DFT results

[r2SCAN meta-GGA] Ba8Ge2P (C2/m, no. 12): density of states at the Fermi energy = 0.34 per eV per atom
[r2SCAN meta-GGA] Mg5InGa6 (Immm, no. 71): density of states at the Fermi energy = 0.34 per eV per atom
[r2SCAN meta-GGA] Er3Cu4Sn4 (C2/m, no. 12): density of states at the Fermi energy = 0.21 per eV per atom
[r2SCAN meta-GGA] DyIr2Si2 (P4/nmm, no. 129): density of states at the Fermi energy = 0.43 per eV per atom
[r2SCAN meta-GGA] CaZr2Pd3 (P4/mmm, no. 123): density of states at the Fermi energy = 0.74 per eV per atom
[r2SCAN meta-GGA] La3Pd5Al6 (Pmmn): density of states at the Fermi energy = 0.47 per eV per atom
[r2SCAN meta-GGA] AgIn7 (Fm-3m, no. 225): density of states at the Fermi energy = 0.39 per eV per atom
[r2SCAN meta-GGA] YPdGa3 (Pnma, no. 62): density of states at the Fermi energy = 0.36 per eV per atom
[r2SCAN meta-GGA] NiCu (Pmma, no. 51): density of states at the Fermi energy = 0.83 per eV per atom
[r2SCAN meta-GGA] Zr4ZnGeC2 (P-6m2, no. 187): density of states at the Fermi energy = 0.50 per eV per atom
[r2SCAN meta-GGA] Hf2CrAl (P4/mmm, no. 123): density of states at the Fermi energy = 0.61 per eV per atom
[r2SCAN meta-GGA] LaAu2ZnSi (I-4m2, no. 119): density of states at the Fermi energy = 0.39 per eV per atom